- bare W(110), surface W atom (bonded to H and 10 W, and to C of the adsorbate; level with the adsorbate-free surface's top heavy atom; one of 3 alike) beside intact adsorbed (2,4-dimethylpentadienyl)(ethylcyclopentadienyl)ruthenium, coverage 0.88 per nm²: r²SCAN+rVV10 (remark: partly dissociated, with a bond stretched by over 18%) W–H bond length 2.11 Å, smallest bond length d(W–W) 2.70 Å, maximum W–W bond length 3.20 Å, W–C bond length to the adsorbate 2.36 Å